{"formula": "intermetallic BaPt₂Cu₂Au", "sg": "Cccm, No. 66", "xc": "r2SCAN", "transverse speed of sound in a polycrystal [km/s]": 1.802, "elastic Debye temperature [K]": 226.0}
{"formula": "intermetallic Fe₅Ir₄", "sg": "I4/mmm, No. 139", "xc": "PBEsol", "remark": "not the ground state", "transverse speed of sound in a polycrystal [km/s]": 3.108, "elastic Debye temperature [K]": 445.5}